First-principles data

* an isolated pair of neutral Tc and Cd atoms, lowest electronic state found, spin-unrestricted: scalar-relativistic r²SCAN number of unpaired electrons (nα − nβ) at r = 0.35 Å 5, number of unpaired electrons (nα − nβ) at r = 0.4 Å 3, number of unpaired electrons (nα − nβ) at r = 0.45 Å 3, number of unpaired electrons (nα − nβ) at r = 0.5 Å 5, number of unpaired electrons (nα − nβ) at r = 0.6 Å 1, number of unpaired electrons (nα − nβ) at r = 0.7 Å 1